Computed values

Calculations on cubic AsIn in No. 216 ((111)[11-2] shear at a constant hydrostatic pressure of 8 GPa, other stress components relaxed, stress and strain relative to the hydrostatic state) with r2SCAN meta-GGA yield a min. In-As distance at max. stress (neighbors defined at zero strain) of 2.55 Å and a maximum In–As bond length at peak stress (bonds as defined in the unstrained crystal) of 2.58 Å.